First-principles data

crystal  functional  remark  result
interstitial hydrogen in amorphous indium zinc oxide (In:Zn = 1:5)  HSE06  a learned potential made the glass; not checked against measurements; the RPA puts such levels lower in energy; some of its traps are shallow in r2SCAN, and may ionise in a larger cell  site-to-site standard deviation of the +1/-1 thermodynamic transition level 0.21 eV; site-to-site variation (standard deviation) of the +1/-1 level, after any energetically favourable hop at each charge 0.26 eV
two hydrogen atoms substituting for one oxygen atom in a low-density amorphous InGaZnO$_{4}$ model (5.53 g/cm³)  HSE06  a learned potential made the glass; not checked against measurements; the RPA puts such levels lower in energy  site-to-site standard deviation of the +2/0 thermodynamic transition level 0.17 eV; site-to-site variation (standard deviation) of the +2/0 level, after any energetically favourable hop at each charge 0.18 eV
fluorine-on-oxygen substitutional defect in amorphous indium-gallium-zinc oxide (In:Ga:Zn molar ratio of 2:1:2)  HSE06 (relaxed in HSE06)  a learned potential made the glass; not checked against measurements; some sites trap no further electrons; some of its traps are shallow in r2SCAN, and may ionise in a larger cell  site-to-site standard deviation of the +1/-1 thermodynamic transition level 0.29 eV
an O vacancy holding one H in amorphous In-Ga-Zn oxide (In:Ga:Zn = 4:2:3)  DD-PBE0  a learned potential made the glass; not checked against measurements; leaves out sites that trap nothing; some of its traps are shallow in r2SCAN, and may ionise in a larger cell  site-to-site standard deviation of the +1/-1 thermodynamic transition level 0.24 eV; site-to-site variation (standard deviation) of the +1/-1 level, after any energetically favourable hop at each charge 0.19 eV
Cl on O's site in amorphous In-Ga oxide (In:Ga = 1:2)  HSE06 (relaxed in HSE06)  a learned potential made the glass; not checked against measurements; some of its traps are shallow in r2SCAN, and may ionise in a larger cell  site-to-site standard deviation of the +1/-1 thermodynamic transition level 0.22 eV
fluorine-on-oxygen substitutional defect in amorphous indium-gallium-zinc oxide (In:Ga:Zn molar ratio of 2:1:1)  r²SCAN  a learned potential made the glass; not checked against measurements; some sites trap no further electrons; some of its traps are shallow in r2SCAN, and may ionise in a larger cell  site-to-site standard deviation of the +1/-1 thermodynamic transition level 0.36 eV
interstitial hydrogen in amorphous gallium zinc oxide (Ga:Zn = 1:2)  DD-PBE0  a learned potential made the glass; not checked against measurements  SD over sites of the (+1/-1) CTL (hydridic H only at q = -1) 0.16 eV
N dopant at the O site of amorphous In-Ga-O with cation ratio In:Ga = 1:1  DD-PBE0  a learned potential made the glass; not checked against measurements, and a related check on crystals missed  site-to-site standard deviation of the +1/-1 thermodynamic transition level 0.36 eV; standard deviation of ε(+1/-1) − E$_{VBM}$ across sites 0.38 eV
an O vacancy holding two H in amorphous Ga-Zn oxide (Ga:Zn = 1:5)  HSE06 (relaxed in HSE06)  a learned potential made the glass; not checked against measurements; the RPA puts such levels lower in energy  site-to-site standard deviation of the +2/0 thermodynamic transition level 0.36 eV; site-to-site variation (standard deviation) of the +2/0 level, after any energetically favourable hop at each charge 0.36 eV
interstitial H in amorphous In-Ga-Zn-O with an In:Ga:Zn atomic ratio of 4:1:1  DD-PBE0  a learned potential made the glass; not checked against measurements; some of its traps are shallow in r2SCAN, and may ionise in a larger cell  site-to-site standard deviation of the +1/-1 thermodynamic transition level 0.19 eV; site-to-site variation (standard deviation) of the +1/-1 level, after any energetically favourable hop at each charge 0.19 eV
F dopant at the O site of amorphous In-Ga-O with cation ratio In:Ga = 3:1  r²SCAN  a learned potential made the glass; not checked against measurements; some sites trap no further electrons; some of its traps are shallow in r2SCAN, and may ionise in a larger cell  site-to-site standard deviation of the +1/-1 thermodynamic transition level 0.39 eV
nitrogen-on-oxygen substitutional defect in amorphous indium-gallium-zinc oxide (In:Ga:Zn molar ratio of 3:1:1)  r²SCAN  a learned potential made the glass; not checked against measurements, and a related check on crystals missed  site-to-site standard deviation of the +1/-1 thermodynamic transition level 0.31 eV; standard deviation of ε(+1/-1) − E$_{VBM}$ across sites 0.28 eV
O vacancy with two H inside, in amorphous InGaZnO (cation ratio In:Ga:Zn = 10:1:1)  DD-PBE0  a learned potential made the glass; not checked against measurements  site-to-site standard deviation of the +2/0 thermodynamic transition level 0.17 eV; site-to-site variation (standard deviation) of the +2/0 level, after any energetically favourable hop at each charge 0.25 eV
V_O-2H complex in a-In$_{2}$O$_{3}$  DD-PBE0  a learned potential made the glass; not checked against measurements  site-to-site standard deviation of the +2/0 thermodynamic transition level 0.24 eV; site-to-site variation (standard deviation) of the +2/0 level, after any energetically favourable hop at each charge 0.20 eV
O vacancy occupied by a single H atom in amorphous In-Ga-Zn-O (In:Ga:Zn = 1:3:2)  HSE06 (relaxed in HSE06)  a learned potential made the glass; not checked against measurements; the RPA puts such levels lower in energy; some of its traps are shallow in r2SCAN, and may ionise in a larger cell  site-to-site standard deviation of the +1/-1 thermodynamic transition level 0.33 eV; site-to-site variation (standard deviation) of the +1/-1 level, after any energetically favourable hop at each charge 0.28 eV
N dopant at the O site of amorphous In-Zn-O with cation ratio In:Zn = 2:1  HSE06  a learned potential made the glass; not checked against measurements, and a related check on crystals missed  site-to-site standard deviation of the +1/-1 thermodynamic transition level 0.26 eV; standard deviation of ε(+1/-1) − E$_{VBM}$ across sites 0.24 eV
interstitial H in amorphous In-Ga-Zn-O with an In:Ga:Zn atomic ratio of 2:2:1  HSE06  a learned potential made the glass; not checked against measurements; the RPA puts such levels lower in energy  SD over sites of the (+1/-1) CTL (hydridic H only at q = -1) 0.24 eV
N dopant at the O site of amorphous In-Zn-O with cation ratio In:Zn = 5:1  DD-PBE0  a learned potential made the glass; not checked against measurements, and a related check on crystals missed  site-to-site standard deviation of the +1/-1 thermodynamic transition level 0.30 eV; standard deviation of ε(+1/-1) − E$_{VBM}$ across sites 0.37 eV
N dopant at the O site of amorphous In-Zn-O with cation ratio In:Zn = 1:1  HSE06  a learned potential made the glass; not checked against measurements, and a related check on crystals missed  site-to-site standard deviation of the +1/-1 thermodynamic transition level 0.24 eV; standard deviation of ε(+1/-1) − E$_{VBM}$ across sites 0.29 eV
O vacancy occupied by a single H atom in amorphous In-Ga-Zn-O (In:Ga:Zn = 1:1:2)  HSE06  a learned potential made the glass; not checked against measurements; the RPA puts such levels lower in energy; some of its traps are shallow in r2SCAN, and may ionise in a larger cell  site-to-site standard deviation of the +1/-1 thermodynamic transition level 0.25 eV; site-to-site variation (standard deviation) of the +1/-1 level, after any energetically favourable hop at each charge 0.28 eV
O vacancy occupied by a single H atom in amorphous In-Ga-Zn-O (In:Ga:Zn = 2:1:3)  HSE06  a learned potential made the glass; not checked against measurements; the RPA puts such levels lower in energy; leaves out sites that trap nothing; some of its traps are shallow in r2SCAN, and may ionise in a larger cell  site-to-site standard deviation of the +1/-1 thermodynamic transition level 0.27 eV; site-to-site variation (standard deviation) of the +1/-1 level, after any energetically favourable hop at each charge 0.31 eV
N dopant at the O site of amorphous In-Zn-O with cation ratio In:Zn = 1:2  HSE06  a learned potential made the glass; not checked against measurements, and a related check on crystals missed; a single hole may be bound too weakly  site-to-site standard deviation of the +1/0 thermodynamic transition level 0.33 eV; site-to-site standard deviation of the 0/-1 thermodynamic transition level 0.31 eV; standard deviation of ε(+1/0) − E$_{VBM}$ across sites 0.35 eV; standard deviation of ε(0/-1) − E$_{VBM}$ across sites 0.35 eV
nitrogen-on-oxygen substitutional defect in amorphous indium-gallium-zinc oxide (In:Ga:Zn molar ratio of 1:2:1)  r²SCAN  a learned potential made the glass; not checked against measurements, and a related check on crystals missed  site-to-site standard deviation of the +1/-1 thermodynamic transition level 0.21 eV; standard deviation of ε(+1/-1) − E$_{VBM}$ across sites 0.23 eV
Cl dopant at the O site of amorphous In-Ga-O with cation ratio In:Ga = 2:1  DD-PBE0  a learned potential made the glass; not checked against measurements; some sites trap no further electrons; some of its traps are shallow in r2SCAN, and may ionise in a larger cell  site-to-site standard deviation of the +1/-1 thermodynamic transition level 0.31 eV